First-principles data

Ag12 Au1 In2 Sn1 in P4mm, No. 99, neutral native Au interstitial (Au_i), relative to the pure elements, supercell of 32 atoms
functional: N12
remark: doubtful: it includes the strain energy of another functional's geometry
formation energy: 2.40 eV

YNi4Al in Cmmm, neutral Al-on-Y antisite, 36-atom cell, from the pure elements
functional: r2SCAN+rVV10
formation energy: 1.84 eV

N2 Zr3 in R3m, No. 160, neutral N vacancy (V_N) (site 2 of 2), supercell of 35 atoms, under nitrogen-rich conditions
functional: SevenNet-0 (machine-learned potential)
formation energy: 2.87 eV

ordered Ga0.625Al0.375P0.25As0.75 in Pm, No. 6, neutral P on the Al site (P_Al) (site 3 of 3), relative to the pure elements, supercell of 32 atoms
functional: r2SCAN meta-GGA
remark: doubtful
formation energy: 3.17 eV